ωB97M-V//ωB97X-D3(BJ) predicts that gaseous Co(SiHCl2)(acac) (acac: acetylacetonate) has a ΔE(doublet − quartet) of 29.7 kJ/mol.